{"formula": "inward diffusion of H at the Al-terminated NiAl(100) surface", "case": "1.5 H atoms/nm², from its most stable site on the surface to that up to 2.15 Å deep, no tunneling", "xc": "RPBE + harmonic transition-state theory on rescaled rev-vdW-DF2 geometries and vibrations", "remark": "not checked against measurements", "log₁₀(k/s⁻¹) at 200 °C": -2.4, "log₁₀(k/s⁻¹) at 300 °C": 0.2, "log₁₀(k/s⁻¹) at 400 °C": 2.1}
{"formula": "rhombohedral BTO", "sg": "No. 160", "case": "Ir-for-Ti substitution", "xc": "DD-RSH-CAM", "remark": "spin-orbit coupling matters here, and is left out; less sure for a partly filled d or f shell", "transition level (+4/+3) above Ev [eV]": 0.64, "transition level (+4/+3) below Ec [eV]": 4.55, "triple donor level (+3/+2) above Ev [eV]": 0.88, "triple donor level (+3/+2) below Ec [eV]": 4.31, "double donor level (+2/+1) above Ev [eV]": 1.98, "double donor level (+2/+1) below Ec [eV]": 3.21}
{"formula": "indium(III) antimonide-I", "case": "Gd-for-In substitution", "xc": "DD-RSH-CAM", "remark": "this method missed its lab check", "only stable charge state q [e]": 0.00}
{"formula": "amorphous In-Zn mixed oxide with a molar In-to-Zn ratio of 1:5", "case": "Zn atom (bonded to 4 O at 1.92 to 2.08 Å), sample 3, generated by quenching, no defect introduced", "xc": "DFT (r2SCAN)", "remark": "such values missed their lab check; a learned potential made the glass", "⁶⁷Zn quadrupole coupling C_Q (eQV_zz/h) [MHz]": 21.9, "EFG asymmetry parameter η": 0.41}
{"formula": "reaction Ti(N(CH3)2)3(Cp)* → Ti(N(CH3)2)2(Cp)* + N(CH3)2* on Si-terminated C54-TiSi2(111) precovered with 13.2 H per nm²", "case": "slab cell with a surface area of 1.82 nm²", "xc": "rev-vdW-DF2", "remark": "the surface itself rearranges; counts from the reactant's rearranged layer; the top may be too high, as its layer is in a higher form than the reactant's; the search may have missed a lower arrangement of the layer; may include a further rebuilding of the surface", "dTS(Ti-N), breaking bond [angstrom]": 3.51, "absolute value of the transition-state imaginary frequency, frozen slab [cm-1]": 50, "net adsorbate charge at the transition state from Bader analysis [e]": -0.34, "zero-point energy correction to the forward activation energy [eV]": 0.03}
{"formula": "dissociation of adsorbed SiHCl3 into adsorbed SiCl3 and H on O-covered, Si-terminated tetragonal WSi2(112) (12.9 O nm⁻²)", "case": "slab cell with a surface area of 1.24 nm²", "xc": "r2SCAN+rVV10//rev-vdW-DF2", "remark": "not checked against measurements; the surface itself rearranges; may include a further rebuilding of the surface", "reaction energy relative to isolated adsorbed species, without coadsorbate interactions [eV]": -0.47}
{"formula": "freestanding Hf0.5Zr0.5O2 membrane with (111) faces and 6 cation layers, derived from the monoclinic P21/c polymorph", "case": "Hf and Zr in alternate planes, bare, doped with 1 Ge for Hf per 49 Å² cell, dopants in the outermost cation layer", "xc": "r2SCAN+rVV10", "remark": "not checked against measurements; includes a lasting rearrangement of the host", "mean effective co-ordination number of germanium": 3.8, "mean Ge bond distance [angstrom]": 1.777, "average Bader charge of Ge [e]": 2.38, "mean change of the bond vectors well away from the dopants [angstrom]": 0.01}
{"formula": "an extra Ni atom in amorphous Si2N2O", "case": "mean over cells' lowest sites", "xc": "DD-PBE0 on r2SCAN geometries", "remark": "not checked against measurements; a learned potential made the glass; the guest binds to a flaw of the glass in some cells", "double donor level (+2/+1) above Ev [eV]": 1.74, "donor level (+1/0) above Ev [eV]": 3.00}
{"formula": "InSb (space group F-43m) doped with 4.5×10²⁰ cm⁻³ Be occupying 3.12% of the In sublattice", "case": "ordered neutral dopants, r2SCAN+rVV10 lattice parameters of the pristine host, spin-orbit coupling neglected", "xc": "LAK on r2SCAN geometries", "remark": "not checked against measurements", "rms hole–impurity matrix element times supercell volume at momentum transfer 0.48 Å⁻¹, 0.25 eV from the band edge [eV Å³]": 43}
{"formula": "In-Sb hydrolysis step in acidic wet etching of InSb (modeled by the In(OH)2(H2O)-SbH2 cluster) with aqueous H3O⁺", "case": "3 extra explicit H2O, [etchant] = 1 M, hydrolysis pathway", "xc": "ωB97M-V/C-PCM//B3LYP-D4", "remark": "this method missed its lab check; includes the metal's uptake of water; the metal may hold too few waters", "ΔG(separated reactants → reactant complex) at 25 °C [kJ mol⁻¹]": -62.5, "ΔG(separated reactants → intermediate) at 25 °C (bond intact, no new groups on the metal other than aqua ligands) [kJ mol⁻¹]": 29.5, "G_rel(TS2) at 25 °C (In–Sb bond rupture, isolated reactants = 0) [kJ mol⁻¹]": 41.4, "G_rel of the product complex (25 °C, reference: infinitely separated reactants) [kJ mol⁻¹]": 16.9}
{"formula": "4H-SiC", "sg": "P63mc", "case": "vanadium (V, which isn't a vacancy) on Si's site next to interstitial C, 4H polytype, charge +3, Cs symmetry, local vibrational mode: the highest of 4, an asymmetric C-C-C stretch", "xc": "DFT (r2SCAN)", "fractional contribution of the defect's carbon atom to the kinetic energy of the mode": 0.68, "proportion of the vibrational mode's kinetic energy localised on the carbon neighbour with the greater share among the 2 at 1.41 Å from the defect's carbon": 0.21, "E_kin(atom)/E_kin(mode) for C at 1.41 Å from the defect C (smaller ratio of 2 such atoms)": 0.09, "inclination to the c axis of the motion of the carbon atom in the defect [deg]": 21}
{"formula": "amorphous Ta2O5 with a surface OH density of 4.7 nm⁻²", "case": "Si atom (in C3H9Si; bonded to 3 C, and to O of the surface) of reacted SiMe3Cl (split into C3H9Si (on O) and Cl (with no bond to the surface)), θ = 0.79 nm⁻²", "xc": "r2SCAN ΔSCF on r2SCAN+rVV10 geometries", "remark": "its lab check passed, but had no case like this; one small patch, and a learned potential made the glass; the surface is metastable, as it has a lower form; other products may be lower", "EB(Si 2p3/2) (adsorbate-free surface E_vac = 0, calibrated to one experimental line) [eV]": 104.99}